1. MgCdZn4Te6 [P3m1]: r²SCAN+D3(BJ) electron band mass 0.13 m_0